## elementary step Ru(CH2CHCCH2)* + * → Ru* + CH2CHCCH2* on Ru(10-15)
harmonic transition-state theory on optB88-vdW//rev-vdW-DF2 results
remark: the same calculation in rev-vdW-DF2 missed its lab check on barriers
log10(k_f/s⁻¹) at 200 °C: 3.5
log10(k_f/s⁻¹) at 300 °C: 5.2
log10(k_f/s⁻¹) at 400 °C: 6.4
base-10 logarithm of the per-site reverse rate constant in s⁻¹ at 300 °C and unit coverages: 5.7

## loss of one H atom from adsorbed CH3CHCH to the N/Ti-terminated TiN(100) surface, leaving CH2CHCH* and H*
harmonic transition-state theory on RPBE//rev-vdW-DF2 results
log10(k_f/s⁻¹) at 200 °C: -3.0
log10(k_f/s⁻¹) at 300 °C: -0.4
log10(k_f/s⁻¹) at 400 °C: 1.4
base-10 logarithm of the per-site reverse rate constant in s⁻¹ at 300 °C and unit coverages: 7.8

## conversion of IrH(PF3)4* + H* into Ir(PF3)4* + H2* on the Si-terminated IrSi(011) slab (bulk cell with b < a < c)
harmonic transition-state theory on rev-vdW-DF2 results
remark: this method missed its lab check on barriers
log10 of the forward rate constant in site⁻¹ s⁻¹ at 200 °C and unit coverages: 3.0
log10 of the forward rate constant in site⁻¹ s⁻¹ at 300 °C and unit coverages: 4.8
log10 of the forward rate constant in site⁻¹ s⁻¹ at 400 °C and unit coverages: 6.0
base-10 logarithm of the per-site reverse rate constant in s⁻¹ at 300 °C and unit coverages: 3.5

## the reaction CH3I* → CH3* + I* on Rh(111)
harmonic transition-state theory on RPBE//rev-vdW-DF2 results
log10(k_f/s⁻¹) at 200 °C: 6.9
log10(k_f/s⁻¹) at 300 °C: 7.9
log10(k_f/s⁻¹) at 400 °C: 8.5
base-10 logarithm of the per-site reverse rate constant in s⁻¹ at 300 °C and unit coverages: -1.0
reactive sticking coefficient at 300 °C (log10): -4.8